{"formula": "HfZrSe4", "sg": "P-3m1", "xc": "r2SCAN+rVV10", "net spin moment [μ_B/atom]": 0.0}
{"formula": "NaAl2SnP3", "sg": "R3m", "case": "(11-23) surface", "xc": "r2SCAN+rVV10", "remark": "may be polar", "surface energy per unit area [J m-2]": 1.0}
{"formula": "corundum-type divanadium trioxide", "xc": "HSE06", "remark": "the magnetic order is undecided", "net spin moment [μ_B/atom]": 0.0}
{"formula": "orthorhombic Zr2Ge3", "sg": "Pmmn", "case": "(001) slab", "xc": "r2SCAN", "work function φ [eV]": 5.2}
{"formula": "trigonal NiPd3Te4Se4", "sg": "P3m1", "xc": "r2SCAN+rVV10", "ΔE_f [eV per atom]": -0.3}
{"formula": "orthorhombic CaY3MgInSe8", "sg": "Pmn2_1", "xc": "derived from HSE06, and from the study of doping limits (r2SCAN+rVV10, against HSE06's band edges)", "width of the Fermi-level window between the doping limits [eV]": 0.63}
{"formula": "monoclinic CsTaAs2O6", "sg": "Cm", "xc": "r2SCAN", "ΔE_f [eV per atom]": -2.1}
{"formula": "trigonal Ta2MoO6", "sg": "P-31m", "xc": "r2SCAN+U+rVV10", "net spin moment [μ_B/atom]": 0.0}
{"formula": "triclinic B2SeS", "sg": "P-1", "xc": "the study of doping limits (r2SCAN+rVV10, against HSE06's band edges)", "n-type Fermi-level limit below E_C [eV]": 0.20, "p-type doping limit above the VBM [eV]": -1.35}
{"formula": "Cu2SiF6", "sg": "I4/m", "xc": "r2SCAN+U", "V/N [Å^3/atom]": 13}
{"formula": "Na2PdPtIn", "sg": "Imm2", "xc": "r2SCAN+rVV10", "theoretical density [g/cm³]": 7.27, "crystal binding energy relative to isolated atoms [eV per atom]": 3.39, "total DOS at the Fermi energy [per eV per atom]": 0.29}
{"formula": "LiCuNi2V2O8", "sg": "C2/m", "case": "(100) surface, slab: large", "xc": "the study of adsorption in HSE06+D4 (starting from r2SCAN+rVV10's structures)", "E_ads of CO (HSE06+D4) [eV]": -0.73}
{"formula": "tetragonal SmOs2Si2", "sg": "I4/mmm", "xc": "r2SCAN", "bulk modulus B [GPa]": 166}
{"formula": "rhombohedral Zn2In4Se7S", "sg": "R3m", "xc": "r2SCAN", "theoretical density [g/cm³]": 5.70, "signed distance to the hull of all other phases (positive above) [meV per atom]": 42, "crystal binding energy relative to isolated atoms [eV per atom]": 3.09}
{"formula": "cubic La3Zn3HfTaO12", "sg": "Ia-3", "xc": "HSE06", "calculated smallest valence-to-conduction band separation at the same k-point [eV]": 5.53}
{"formula": "cubic iron(III) molybdate (Fe2Mo3O12)", "sg": "Ia-3d", "xc": "r2SCAN+U", "G [GPa]": 29, "Young's modulus E [GPa]": 74}